First-principles data

crystal, system, theory, remark, C_Q(¹⁷O) [MHz]
low-density a-InGaZnO4 model with ρ = 5.24 g·cm⁻³, "O atom (bonded to 2 Ga and 1 Zn at 1.83 to 2.04 Å), defect-free, quenched sample 6", HSE06 on r²SCAN geometries, such values missed their lab check; a learned potential made the glass, 5.37